First-principles data

Formula	Case	Method	Remark	Binding energy Eb of the gallium 2p3/2 level with respect to the vacuum level of the surface without adsorbates (calibrated to one measured line) [eV]
clean (110)-oriented GaAs surface	surface Ga atom (bonded to 2 As, and to O of the adsorbate; 0.5 Å below the adsorbate-free surface's top heavy atom) beside reacted H2O2 (split into H2O (on Ga) and O (on As and Ga)), at a coverage of 0.74/nm²	r²SCAN ΔSCF on r²SCAN+rVV10 geometries	its lab check passed, but had no case like this; its calibration, in a metal, may not carry over; other products may be lower	1122.31